Ru3Al2Ge (P-3m1) | r2SCAN | volume: 13.3 Å3/atom
TbAgGa2 (Cmcm) | r2SCAN | volume: 19.3 Å3/atom